DFT results

With r2SCAN+rVV10, we obtain for Ag₃HfTe₄ (space group P4̄3m, no. 215) an interband ε2 (0.5 eV) of 11, an interband ε2 (0.75 eV) of 3.5, an interband ε2 (1 eV) of 4.6, an interband ε2 (1.25 eV) of 2.6, an interband ε2 (1.5 eV) of 1.4 and an interband ε2 (2 eV) of 0.26.
Calculations on Fe2Bi3 (space group R-3c) with r2SCAN yield a shear modulus of 31.1 GPa, a Young's modulus of 78.7 GPa, a Poisson ratio of 0.27, a density of 10.3 g/cm³, a hydrostatic bulk modulus of 56.2 GPa and a universal anisotropy index of 0.43.
Calculations on CsPbCrF6 (space group Imma) with r2SCAN+U yield a sizes of spin moments (with spin-orbit coupling, Cr) of 2.39 μB.
Calculations on As₃SeSn₄ (space group Cmmm, no. 65) with r2SCAN+rVV10 yield an absorption of a small sphere in water (400 to 700 nm) of 8.2 μm²/μm³ and an absorption of a small sphere in water (700 to 1350 nm) of 5.2 μm²/μm³.